DFT results

- ScAgSe2 (space group #164), (10-10) surface, film 10.0 angstroms in thickness: MVS electron affinity 4.57 eV
- Cu2HgGeSe3Te (space group #38): r²SCAN volume 24.6 Å³ per atom
- Ba3Sr2Pt, thin (100)-oriented layer, ≈9-Å-thick layer with the outermost Ba substituted by Ca, indices in the ordered crystal's lattice basis: GGA-PBEsol density of states within about 0.2 eV of the Fermi level 0.903 states/eV per atom
- Pd5Cu4 (space group #139), (110) surface, film 22.7 angstroms in thickness: r²SCAN surface energy 1.67 J/m²
- Ge2HfTiO6 (space group #160), (11-20) surface, film 11.2 angstroms in thickness: HSE surface energy 0.53 J/m²
- BaSbSe2F (space group #14), 2D sheet, 2 layers thick: EV93 mean electron effective mass 0.30 electron masses
- FeIr2 (space group P21/m), neutral Fe vacancy, 24-atom cell, Ir-rich: SevenNet-0 (machine-learned potential) formation energy 1.69 eV
- La2CuO4 (space group Cmce): MVS density of states within about 0.4 eV of the Fermi level 0.146 states/eV per atom
- ordered Ta1.5Nb2.5N3 (space group #38): vdW-DF-cx (remark: doubtful: it includes the strain energy of another functional's geometry) formation energy -1.33 eV per atom
- ordered Mg0.25Zn0.75S (space group #8), (010) surface, film 3.8 angstroms in thickness: GGA-PBEsol electron affinity 3.18 eV
- ZrV5Ir2 (space group P-4m2): PET-MAD-S 1.6 (machine-learned potential) shear modulus (Hill average) 89.01 GPa, Young's modulus (Hill average) 230.8 GPa, elastic constant C11 340.8 GPa, elastic constant C12 125.2 GPa, elastic constant C13 116.1 GPa, elastic constant C33 309.0 GPa
- Mg2WRh3 (space group #123), neutral W-on-Mg antisite defect, 24-atom supercell, referenced to the pure elements: optPBE-vdW (remark: doubtful: it includes the strain energy of another functional's geometry) formation energy 0.58 eV
- Ba4TeI4 (space group #12), (010) surface, film 9.7 angstroms in thickness: HSEsol density of states within about 0.2 eV of the Fermi level 0.527 states/eV per atom
- Mg2Pd2Ga3 (space group #12), (001) surface, film 18.6 angstroms in thickness: r²SCAN surface energy 1.31 J/m²
- WTiSiC3 (space group #156), (11-20) surface, film 4.7 angstroms in thickness: PET-OMat-S (machine-learned potential) surface energy 1.80 J/m²
- TiTaW2 (space group #44), (010) surface, film 9.0 angstroms in thickness: vdW-DF2 density of states within about 0.2 eV of the Fermi level 1.141 states/eV per atom
- SrAlSiN3 (space group #4), neutral Si vacancy defect, 48 atoms/cell: r²SCAN mean outward shift of the defect site's first shell of neighbours 0.266 Å, largest shift of a host atom 0.461 Å
- BaSnCuSe3, thin (001)-oriented layer, roughly 9 angstroms thick, using the ordered phase's crystallographic axes: HSE theoretical band gap 0.00 eV
- MgZn2Se2Te (space group P3m1), neutral Se vacancy (site 2 of 4), 48-atom cell, from the pure elements: PET-OMat-S (machine-learned potential) formation energy 3.48 eV
- In7NP6 (space group Cm), Sb substituting for P (site 3 of 3), 1 in 12: BLYP (remark: doubtful: it includes the strain energy of another functional's geometry) substitution energy 0.59 eV
- Sc2ZrN3 (space group #164), Mo replacing Zr, 1 of 4 replaced: HSE substitution energy 3.23 eV
- Ta4SnC2As (space group #187), neutral Sn-on-As antisite defect, 32-atom supercell, referenced to the pure elements: GGA-PBEsol formation energy 1.85 eV
- MgScPd4Ga2 (space group #166), neutral Sc vacancy defect, 32-atom supercell, referenced to the pure elements: r2SCAN-L (remark: doubtful: it includes the strain energy of another functional's geometry) formation energy 2.21 eV
- ScIrCoIn (space group F-43m), (110) surface, 8.9 Å film: r²SCAN surface energy 1.73 J/m²